Calculated properties

DFT (r2SCAN) run on rhombohedral CdZnO2 (R3m) finished: shear modulus (Hill average) = 23.69 GPa, Young's modulus (Hill average) = 66.70 GPa, elastic constant C11 = 155.3 GPa, elastic constant C12 = 92.58 GPa, elastic constant C13 = 96.31 GPa